Computed values

MnFeCoAs (F-43m)
functional: r2SCAN meta-GGA
net magnetization: 1.25 μB/atom

tetragonal radium yttrium protactinium oxide (Ra2YPaO6) (I4/m)
functional: HSE06 hybrid DFT
net magnetization: 0.00 μB/atom